First-principles data

Off-center C on W's site in WSi2 (I4/mmm) was studied in RPBE (remark: not checked against measurements; may not be converged with the cell's size), where its formation energy relative to the most stable C site in the extreme W-rich limit, where a native defect has zero formation energy equals 5.48 eV, its formation energy relative to the most stable C site in the extreme Si-rich limit, where a native defect has zero formation energy equals 0.00 eV and its ΔEf relative to the most stable C site (midpoint chemical potentials) equals 1.84 eV.